We ran HSE on SrLa₂(10-11) surface in No. 164 (15.5 Å thick) (remark: doubtful: it includes the strain energy of another functional's geometry) and found that its surface energy σ is 0.61 J m-2.

We ran GGA-PBEsol on HfTiFeIr in No. 216 and found that its mean density of states in a window of roughly ±0.4 eV centred on E_F is 0.650 states/eV per atom, its spin polarisation near the Fermi level is 39.95 % and its maximum site-projected spin moment is 1.291 μ_B.

When Ba₂Sn₂S₃O₃ in No. 69 is calculated with AM05, the mean atomic volume is 20.0 Å3/atom.

We ran MS1 on ordered Ga₀.₅Al₀.₅Sb(100) surface in No. 31 (8.7 Å thick) (remark: doubtful: it includes the strain energy of another functional's geometry) and found that its surface energy σ is 0.54 J m-2.

We ran LDA on the Se_Cl defect (site 2 of 2) in rubidium chloride in No. 160 (1 of 14 replaced) (remark: doubtful: it includes the strain energy of another functional's geometry) and found that its substitutional energy is 3.81 eV.

When TaNb₂Mo₃(101) surface in No. 123 (9.1 Å thick) is calculated with r²SCAN+SOC, the calculated band gap E_g is 0.00 eV.

We ran HSE on Ga₅Sb₃Se₃ in No. 25 and found that its calculated band gap E_g is 0.86 eV.

When Ti₅C₂N₃ in No. 71 is calculated with r²SCAN, the Debye characteristic temperature from elastic data is 977.6 K.

We ran r²SCAN on scandium monoselenide(11-20) surface in No. 187 (16.3 Å thick) and found that its surface energy σ is 0.83 J m-2.

We ran GGA-PBEsol on the P_S defect (4-fold site) in Pd₃S₈ in No. 148 (1 of 24 replaced) and found that its mean density of states in a window of roughly ±0.4 eV centred on E_F is 0.487 states/eV per atom.

We ran HSE on HfTi₂C₂N(110) surface in No. 107 (6.6 Å thick) and found that its calculated band gap E_g is 0.00 eV.

We ran r²SCAN0 on NbVI₆ in No. 162 (remark: doubtful) and found that its calculated width of the largest electronic gap close to E_F is 2.000 eV and its calculated gap between the highest occupied and lowest unoccupied levels is 2.000 eV.

We ran HSE on the K_Na defect in NaVO₂F₂ in No. 4 (1 of 4 replaced) and found that its calculated width of the largest electronic gap close to E_F is 3.973 eV and its calculated gap between the highest occupied and lowest unoccupied levels is 3.973 eV.

We ran GGA-PBEsol on PtAu₂Zn in No. 99 and found that its E_f is -0.22 eV atom⁻¹.

When Ba₂Pd₆GaAl(11-20) surface in No. 148 (10.0 Å thick) is calculated with HSE, the work function is 3.51 eV.

When ZrMn₆AlIn₄Sn in No. 187 is calculated with PET-OMat-S (machine-learned potential), the shear modulus (VRH average) is 48.04 GPa, the Young's modulus (Voigt–Reuss–Hill average) is 118.8 GPa, the single-crystal elastic constant C11 is 147.4 GPa, the single-crystal elastic constant C12 is 53.61 GPa, the single-crystal elastic constant C13 is 22.78 GPa and the single-crystal elastic constant C33 is 184.5 GPa.

We ran HSE on ordered InP₀.₅As₀.₅(100) surface in No. 31 (10.6 Å thick) and found that its calculated minimum direct energy gap is 1.527 eV.

When the Bi_Si defect in Ti₂CSi MAX phase (1 of 8 replaced) is calculated with r²SCAN+rVV10, the substitutional energy is 1.38 eV.

We ran GGA-PBEsol on Mg₅RhIn₂ in No. 38 and found that its E_f is -0.20 eV atom⁻¹.

When the (10-11) surface of Sc4Ir2Si in R-3m (15.4 Å film) is calculated with vdW-DF-cx, the mean density of states in a window of roughly ±0.2 eV centred on E_F is 0.632 states/eV per atom.

When Re substituting for Bi in rhombohedral Bi2Se3 in R-3m (1 in 14) is calculated with HSE (remark: doubtful: it includes the strain energy of another functional's geometry), the substitutional energy is 1.98 eV.

When Sn₂Ge₃Se₂Te₃ in No. 160 is calculated with SCAN (remark: doubtful: the gap is so narrow that the bands may be inverted), the electron effective mass m* is 0.33 m_0.

We ran GGA-PBEsol on an atomically thin sheet of HfPtS₃Se (remark: doubtful) and found that its conduction band minimum below the vacuum level is 5.20 eV.

When Cs₃F₂Cl(10-10) surface in No. 164 (11.4 Å thick) is calculated with r²SCAN+rVV10, the E_vac − E_VBM is 5.61 eV.